- CuO [#84], temperature: 300, grain: 50: Boltzmann equation in PET-OMat, on a structure that the potential relaxed and DFT didn't (remark: without scattering by spins) lattice thermal conductivity along b at 300 K by the Boltzmann equation in a learned potential 9.45 W/(m K), lattice thermal conductivity along c at 300 K by the Boltzmann equation in a learned potential 9.25 W/(m K), mean lattice thermal conductivity in grains of 50 nm at 300 K by the Boltzmann equation in a learned potential 5.63 W/(m K) [expt.: CuO (C2/c): thermal conductivity = 17.7 W/(m K) (ceramic, 311 K, bulk density 6.76 g/cm3)]